DFT results

1. Li₂CdGeCl₆ [No. 146]: DFT (r2SCAN) electron DOS effective mass 2.5 mₑ, conduction-band effective DOS at room temperature 1e+20 per cm³, splitting between the lowest and second-lowest conduction bands 0.96 eV, effective mass (holes) 3.2 mₑ, hole DOS effective mass 9.0 mₑ, valence band effective density of states Nv at room temperature 6.8e+20 per cm³